Simulation summary

Cd3ZnS4 (P-43m)
functional: r²SCAN
remark: without LO-TO splitting
highest-frequency Γ mode without LO–TO splitting: 299 1/cm

L12 ScAl3 (Pm-3m), +1.5% biaxial strain in the (001) plane
functional: r²SCAN
remark: without LO-TO splitting
highest-frequency Γ mode without LO–TO splitting: 340 1/cm